DFT results

crystal & space group & case & theory & remark & result \\
\hline
Al3Hf & I4/mmm & free-standing 0.94 nm diameter [001] nanowire, D022 structure, 36 atoms per repeat, as Al27Hf9, 300 K, current along the wire & DFT-r2SCAN & not checked against measurements; partly reconstructed from the ideal cut; a lower structure may have been missed; very sensitive to the Fermi level & ballistic conductance (Fermi level shifted by -0.2 eV) 2.27 G₀; ballistic conductance (Fermi level shifted by -0.1 eV) 2.22 G₀; ballistic conductance (Fermi level shifted by +0.1 eV) 0.790 G₀; ballistic conductance (Fermi level shifted by +0.2 eV) 1.51 G₀ \\
OsAl & Pm-3m & free-standing 0.57 nm diameter [110] nanowire, 8 atoms per repeat, as Al4Os4, 300 K, current along the wire & PBEsol + non-self-consistent spin-orbit coupling on rescaled r2SCAN geometries & not checked against measurements; partly reconstructed from the ideal cut; very sensitive to the Fermi level & ballistic conductance 1.03 G₀; ballistic conductance per cross-sectional area 0.314 ×10¹⁵ S/m²; ratio to the bulk's ballistic conductance per area 0.251; ratio to the bulk's conductivity (at the same constant relaxation time) 0.197 \\
orthorhombic HfSi$_{2}$ (hafnium disilicide) & Cmcm, orthorhombic & isolated [001] nanowire with a diameter of 0.41 nm, made, 3 atoms per unit cell, composition HfSi$_{2}$, T = 300 K, transport along the wire axis & PBEsol + non-self-consistent spin-orbit coupling on rescaled r2SCAN geometries & not checked against measurements; functionals differ widely on its moments; very sensitive to the Fermi level & ballistic conductance 1.54 G₀; ballistic conductance per cross-sectional area 0.902 ×10¹⁵ S/m²; ratio to the bulk's ballistic conductance per area 2.17; ratio to the bulk's conductivity (at the same constant relaxation time) 1.17 \\